a-InGaZnO4 obtained at a quenching rate of 3 K ps⁻¹, O atom (neighbours Zn at 2.06 Å (which has 4 O), In at 2.11 Å (6 O), In at 2.23 Å (6 O), In at 2.29 Å (6 O)), pristine, quenched model 8 | LAK ΔSCF on r2SCAN geometries (remark: not checked against measurements; a learned potential made the glass) | O 1s core-level shift (CLS) from the mean O binding energy in the pristine film -0.44 eV